At the r2SCAN+rVV10 level, one He atom in glassy GeO₂ (at rest in the deepest energy well of a single cell, centered 3.09 Å from the closest atom of the undisturbed matrix, with a closest contact of 3.08 Å between He and O) (remark: a learned potential made the glass) shows a highest harmonic vibrational wavenumber of the guest in the rigid glass of 100 cm⁻¹ and a 2nd largest harmonic wavenumber of the guest species with the host immobilized of 70 cm⁻¹.
At the r2SCAN+rVV10 level, one N2 molecule in glassy Nb₂O₅ (at rest in the deepest energy well of a single cell, centered 2.4 Å from the closest atom of the undisturbed matrix, with a closest contact of 2.61 Å between N and O) (remark: a learned potential made the glass) shows a highest harmonic vibrational wavenumber of the guest in the rigid glass of 2490 cm⁻¹, a 2nd largest harmonic wavenumber of the guest species with the host immobilized of 230 cm⁻¹, an ω_harm of the guest (3rd highest mode, fixed host) of 220 cm⁻¹, a harmonic wavenumber ν̃ of the 4th highest guest mode in a rigid glass matrix of 210 cm⁻¹, a harmonic wavenumber ν̃ of the 5th highest guest mode in a rigid glass matrix of 150 cm⁻¹ and a harmonic wavenumber ν̃ of the 6th highest guest mode in a rigid glass matrix of 90 cm⁻¹.
At the r2SCAN+rVV10 level, one Kr atom in glassy ZrSiO₄ (at rest in the deepest energy well of a single cell, centered 2.75 Å from the closest atom of the undisturbed matrix, with a closest contact of 2.93 Å between Kr and O) (remark: a learned potential made the glass) shows a highest harmonic vibrational wavenumber of the guest in the rigid glass of 120 cm⁻¹, a 2nd largest harmonic wavenumber of the guest species with the host immobilized of 70 cm⁻¹ and an ω_harm of the guest (3rd highest mode, fixed host) of 50 cm⁻¹.